First-principles data

Q: What does PW91 give for an ultrathin sheet of vanadium disulfide (biaxial strain ε∥ = -1.2%)?
A: The WF is 5.5 eV.

Q: What does GGA-PBEsol give for a sheet of WVS4?
A: The WF is 5.9 eV.

Q: What does GGA-PBEsol give for an ultrathin sheet of niobium disulfide (biaxial strain ε∥ = +2%)?
A: The WF is 6.1 eV.

Q: What does r²SCAN give for a sheet of CuGaAsCl (on the lattice of CuScAsCl) (remark: doubtful)?
A: The WF is 4.1 eV.

Q: What does r2SCAN+rVV10 give for an ultrathin sheet of titanium diselenide?
A: The WF is 5.4 eV.

Task: estimate the GGA-PBEsol result for an ultrathin sheet of HfSTe (biaxial strain ε∥ = +1%) (remark: doubtful).
Answer: WF 4.7 eV

Task: estimate the GGA-PBEsol result for a sheet of Cr3Se4 (+2% uniaxial strain along a shortest lattice vector).
Answer: WF 5.2 eV

Q: What does GGA-PBEsol give for a sheet of CoMoS2Se2 (-1.5% uniaxial strain in its plane, at right angles to a shortest lattice vector)?
A: The WF is 4.9 eV.